Simulation summary

Compound, System, Method, Remark, "O 1s binding energy shift without final-state effects, relative to the O average in the defect-free film [eV]", Initial-state O 1s core-level shift (CLS) from the same atom's binding energy in the pristine structure [eV]
amorphous InGaZnO4 (cooled at 270 K/ps), "O atom (bonded to 1 In, 1 Ga and 1 Zn; 3.84 Å from the defect) at interstitial H (charge -1; as H on metal; nearest metals Zn at 1.7 Å, In at 2.0 Å, Zn at 2.1 Å, Ga at 2.7 Å and Ga at 3.4 Å)", r²SCAN, "not checked against measurements; a learned potential made the glass; usually not the lowest form at this charge; without the cell's charged background, about 0.2 eV higher per unit of positive charge; with the core hole its sign may differ", -0.10, 0.06